Computed values

Q: What does GGA-PBEsol give for magnesium germanium arsenide (MgGeAs2) (Pna21, no. 33)?
A: The hole effective mass m_h* harmonically averaged over directions is 0.178 m0, the G_H is 24.24 GPa, the aggregate Young's modulus Y (VRH) is 63.61 GPa, the VRH Poisson's ratio is 0.312 and the longitudinal wave velocity of the polycrystalline aggregate is 4.621 km/s.

Task: estimate the GGA-PBEsol result for SrAg2Te2 (I4/mmm, no. 139).
Answer: hole effective mass m_h* harmonically averaged over directions 0.393 m0, G_H 15.69 GPa, aggregate Young's modulus Y (VRH) 42.59 GPa, c11 85.35 GPa and c12 24.36 GPa